monoclinic Cl4CoKLi [P2_1/m, monoclinic]
functional: r2SCAN+U+rVV10
conduction-band density-of-states effective mass: 15 m₀
Nc at room temperature: 1.5e+21 cm^-3
ΔE to next CB (same spin): 0.12 eV
mh: 2.7 m₀
density of states effective mass of holes: 4.0 m₀
effective valence band density of states (300 K): 2e+20 cm^-3

AgRhO2 [P63/mmc]
functional: DFT (r2SCAN)
conduction-band density-of-states effective mass: 1.7 m₀
Nc at room temperature: 5.4e+19 cm^-3
energy separation between the two lowest conduction bands: 0.97 eV
mh: 2.6 m₀
density of states effective mass of holes: 12 m₀
effective valence band density of states (300 K): 1.1e+21 cm^-3

Cs2CePr2Se6 [C2/m]
functional: r2SCAN+rVV10
conduction-band density-of-states effective mass: 31 m₀
Nc at room temperature: 4.3e+21 cm^-3
energy separation between the two lowest conduction bands: 0.15 eV
mh: 1.7 m₀
density of states effective mass of holes: 4.1 m₀
effective valence band density of states (300 K): 2.1e+20 cm^-3

rhombohedral BRbS2 [R-3c, rhombohedral]
functional: r2SCAN+rVV10
conduction-band density-of-states effective mass: 7.5 m₀
Nc at room temperature: 5.1e+20 cm^-3
energy separation between the two lowest conduction bands: 0.00 eV
mh: 1.7 m₀
density of states effective mass of holes: 1.8 m₀
effective valence band density of states (300 K): 6.3e+19 cm^-3

trigonal AlLaO6U [P-31c, trigonal]
functional: DFT (r2SCAN)
conduction-band density-of-states effective mass: 17 m₀
Nc at room temperature: 1.8e+21 cm^-3
energy separation between the two lowest conduction bands: 0.00 eV
mh: 2.2 m₀
density of states effective mass of holes: 3.2 m₀
effective valence band density of states (300 K): 1.4e+20 cm^-3

rhombohedral IrNb3O24P6 [R3, rhombohedral]
functional: DFT (r2SCAN)
conduction-band density-of-states effective mass: 8.4 m₀
Nc at room temperature: 6.1e+20 cm^-3
energy separation between the two lowest conduction bands: 0.00 eV
density of states effective mass of holes: 37 m₀
effective valence band density of states (300 K): 5.7e+21 cm^-3
ΔE(VB1–VB2): 0.00 eV

monoclinic Cs2Se4Ti [C2/m, monoclinic]
functional: r2SCAN+rVV10
conduction-band density-of-states effective mass: 7.9 m₀
Nc at room temperature: 5.5e+20 cm^-3
energy separation between the two lowest conduction bands: 0.00 eV
mh: 2.4 m₀
density of states effective mass of holes: 3.9 m₀
effective valence band density of states (300 K): 1.9e+20 cm^-3

monoclinic Cr2Na2PuS6 [C2/m, monoclinic]
functional: DFT (r2SCAN)
conduction-band density-of-states effective mass: 4.0 m₀
Nc at room temperature: 2e+20 cm^-3
ΔE to next CB (same spin): 0.34 eV
energy offset to the CBM of the other spin channel: 1.25 eV
mh: 4.3 m₀
density of states effective mass of holes: 6.5 m₀

rhombohedral B6O18ScSr6Y [R-3, rhombohedral]
functional: DFT (r2SCAN)
conduction-band density-of-states effective mass: 4.3 m₀
Nc at room temperature: 2.2e+20 cm^-3
energy separation between the two lowest conduction bands: 0.00 eV
mh: 8.7 m₀
density of states effective mass of holes: 16 m₀
effective valence band density of states (300 K): 1.6e+21 cm^-3

Ba2La2Ge4O13 [C2/c]
functional: DFT (r2SCAN)
conduction-band density-of-states effective mass: 0.46 m₀
Nc at room temperature: 7.8e+18 cm^-3
energy separation between the two lowest conduction bands: 0.41 eV
mh: 12 m₀
density of states effective mass of holes: 12 m₀
effective valence band density of states (300 K): 1e+21 cm^-3

tetragonal AuInS2 [I-42m, tetragonal]
functional: r2SCAN+rVV10
conduction-band density-of-states effective mass: 0.71 m₀
Nc at room temperature: 1.5e+19 cm^-3
energy separation between the two lowest conduction bands: 1.05 eV
mh: 1.0 m₀
density of states effective mass of holes: 3.2 m₀
effective valence band density of states (300 K): 1.5e+20 cm^-3

Bi2TiO5 [Cmcm]
functional: DFT (r2SCAN)
conduction-band density-of-states effective mass: 0.96 m₀
Nc at room temperature: 2.4e+19 cm^-3
energy separation between the two lowest conduction bands: 0.81 eV
mh: 1.1 m₀
density of states effective mass of holes: 1.7 m₀
effective valence band density of states (300 K): 5.4e+19 cm^-3

inverse spinel magnesium orthotitanate [Imma, orthorhombic]
functional: DFT (r2SCAN)
conduction-band density-of-states effective mass: 2.6 m₀
Nc at room temperature: 1e+20 cm^-3
energy separation between the two lowest conduction bands: 0.61 eV
mh: 4.0 m₀
density of states effective mass of holes: 10 m₀
effective valence band density of states (300 K): 8.4e+20 cm^-3

Mn6TiO12 [P-1]
functional: r2SCAN+U
conduction-band density-of-states effective mass: 1.3 m₀
Nc at room temperature: 3.9e+19 cm^-3
ΔE to next CB (same spin): 0.38 eV
energy offset to the CBM of the other spin channel: 1.69 eV
mh: 3.6 m₀
density of states effective mass of holes: 4.2 m₀

SrPa2N4 [Cmcm]
functional: DFT (r2SCAN)
conduction-band density-of-states effective mass: 1.2 m₀
Nc at room temperature: 3.5e+19 cm^-3
energy separation between the two lowest conduction bands: 0.21 eV
mh: 1.3 m₀
density of states effective mass of holes: 1.8 m₀
effective valence band density of states (300 K): 6.1e+19 cm^-3

triclinic C10H9N3OS [P-1, triclinic]
functional: r2SCAN+rVV10
conduction-band density-of-states effective mass: 12 m₀
Nc at room temperature: 1.1e+21 cm^-3
energy separation between the two lowest conduction bands: 0.01 eV
mh: 8.8 m₀
density of states effective mass of holes: 9.6 m₀
effective valence band density of states (300 K): 7.5e+20 cm^-3